## ScIrAu2 (P4/mmm), Ir-193 Mossbauer data
r2SCAN results
quadrupole splitting (Ir): -1.84 mm/s
field gradient Vzz (Ir): -11.9 ×10²¹ V/m²
field gradient's asymmetry (Ir): 0.00

## Mg17AuAl11 (Cm), Au-197 Mossbauer data
r2SCAN results
quadrupole splitting (Au): 0.43 mm/s
field gradient Vzz (Au): 3.94 ×10²¹ V/m²
field gradient's asymmetry (Au): 0.46

## Ag2PdIrF8 (P-1), 193Ir Mössbauer spectrum
r2SCAN results
quadrupole splitting (Ir): -3.68 mm/s
field gradient Vzz (Ir): -23.5 ×10²¹ V/m²
field gradient's asymmetry (Ir): 0.31

## LuIrH3 (Cmcm), Ir-193 Mossbauer data
r2SCAN results
quadrupole splitting (Ir): 3.28 mm/s
field gradient Vzz (Ir): 21.3 ×10²¹ V/m²
field gradient's asymmetry (Ir): 0.04

## Sc2Mg2IrIn6 (P4/mmm), Ir-193 Mossbauer data
r2SCAN results
quadrupole splitting (Ir): 0.33 mm/s
field gradient Vzz (Ir): 2.12 ×10²¹ V/m²
field gradient's asymmetry (Ir): 0.00

## SmAuAs2 (Pnma), Au-197 Mossbauer data
r2SCAN results
quadrupole splitting (Au): 1.27 mm/s
field gradient Vzz (Au): 12.0 ×10²¹ V/m²
field gradient's asymmetry (Au): 0.08

## Co2Ni2Ir (C2/m), 193Ir Mössbauer spectrum
r2SCAN results
quadrupole splitting (Ir): -0.48 mm/s
field gradient Vzz (Ir): -2.94 ×10²¹ V/m²
field gradient's asymmetry (Ir): 0.57

## Pd3AgAu4 (I4/mmm), Au-197 Mossbauer data
r2SCAN results
quadrupole splitting (Au): -0.36 mm/s
field gradient Vzz (Au): -3.04 ×10²¹ V/m²
field gradient's asymmetry (Au): 0.89

## Ni2IrAu (P4/mmm), Au-197 Mossbauer data
r2SCAN results
quadrupole splitting (Au): 0.94 mm/s
field gradient Vzz (Au): 8.89 ×10²¹ V/m²
field gradient's asymmetry (Au): 0.00

## CaLa2Au (Cmcm), 197Au Mössbauer spectrum
r2SCAN results
quadrupole splitting (Au): -1.52 mm/s
field gradient Vzz (Au): -13.6 ×10²¹ V/m²
field gradient's asymmetry (Au): 0.58

## Pd2AuSn4 (R-3m), Au-197 Mossbauer data
r2SCAN results
quadrupole splitting (Au): -2.07 mm/s
field gradient Vzz (Au): -19.5 ×10²¹ V/m²
field gradient's asymmetry (Au): 0.00

## LaZrIr2Zn (I-4m2), Ir-193 Mossbauer data
r2SCAN results
quadrupole splitting (Ir): -3.91 mm/s
field gradient Vzz (Ir): -24.0 ×10²¹ V/m²
field gradient's asymmetry (Ir): 0.58

## Au2NiAl (P4/mmm), Au-197 Mossbauer data
r2SCAN results
quadrupole splitting (Au): -1.46 mm/s
field gradient Vzz (Au): -13.7 ×10²¹ V/m²
field gradient's asymmetry (Au): 0.20

## La2Au3Al6 (P-62m), Au-197 Mossbauer data
r2SCAN results
quadrupole splitting (Au): -0.56 mm/s
field gradient Vzz (Au): -5.26 ×10²¹ V/m²
field gradient's asymmetry (Au): 0.03

## Cu6AuZn (P-6m2), 197Au Mössbauer spectrum
r2SCAN results
quadrupole splitting (Au): 0.45 mm/s
field gradient Vzz (Au): 4.24 ×10²¹ V/m²
field gradient's asymmetry (Au): 0.00

## Ag5Au2Sn (Pbam), Au-197 Mossbauer data
r2SCAN results
quadrupole splitting (Au): -0.42 mm/s
field gradient Vzz (Au): -3.86 ×10²¹ V/m²
field gradient's asymmetry (Au): 0.33